Stillinger-Weber (force field) run on rhombohedral ZnCdTe₂ [R3m] finished: arithmetic mean of the Voigt and Reuss shear moduli = 20.38 GPa, Young's modulus (Voigt–Reuss–Hill average) = 53.63 GPa, c11 = 83.65 GPa, c12 = 36.69 GPa, c13 = 30.83 GPa, c33 = 73.91 GPa